DFT results

## La2ZnVO6 (No. 148), neutral vanadium-on-La antisite, relative to the pure elements, supercell of 30 atoms
r²SCAN results
E_f: 4.78 eV

## Sn6Ge5Si (No. 156), Va_Sn^{0} defect (site 6 of 6), relative to the pure elements, supercell of 36 atoms
GGA-PBEsol results
E_f: 0.52 eV

## Bi2Sb4Te9 (No. 156), Va_Sb^{0} defect (site 4 of 4), relative to the pure elements, supercell of 45 atoms
LDA results
remark: doubtful: it includes the strain energy of another functional's geometry
E_f: 2.09 eV

## SrTe2 (No. 62), Va_Sr^{0} defect, strontium-rich, 24 atoms/cell
GGA-PBEsol results
E_f: 4.80 eV

## Sc4Au2AgGa (R-3m), neutral Ga-on-Ag antisite, 32-atom cell, from the pure elements
TM results
remark: doubtful: it includes the strain energy of another functional's geometry
E_f: -0.79 eV

## V2ZnN (No. 194), N_Zn^{0} defect, relative to the pure elements, supercell of 32 atoms
rev-vdW-DF2 results
remark: doubtful: it includes the strain energy of another functional's geometry
E_f: 1.14 eV

## Pt4Si (No. 129), H_i^{0} defect, silicon-rich, 40 atoms/cell
GGA-PBEsol results
E_f: 0.14 eV

## MnAu2Ga (Fm-3m), neutral Mn-on-Au antisite, 32-atom cell, from the pure elements
MACE-MPA-0 (machine-learned potential) results
E_f: 0.63 eV

## Al2PAs (No. 29), Al_As^{0} defect, relative to the pure elements, supercell of 32 atoms
LDA results
remark: doubtful: it includes the strain energy of another functional's geometry
E_f: 2.25 eV

## Y5PdAl4 (No. 123), C_i^{0} defect, relative to the pure elements, supercell of 40 atoms
r2SCAN-L results
remark: doubtful: it includes the strain energy of another functional's geometry
E_f: -0.63 eV

## Co2PtNi (P4/mmm), neutral O interstitial, 32-atom cell, from the pure elements
r²SCAN results
E_f: -0.95 eV

## Ca2Rh3As (No. 166), H_i^{0} defect, relative to the pure elements, supercell of 24 atoms
SevenNet-0 (machine-learned potential) results
E_f: -0.45 eV